DFT results

According to r2SCAN, rhombohedral TiBaO3 has an ε(0) of 39. In the lab, TiBaO3 (R3m) shows a static permittivity of 500 (trigonal perovskite, 173 to 203 K, approximate, below 100 MHz).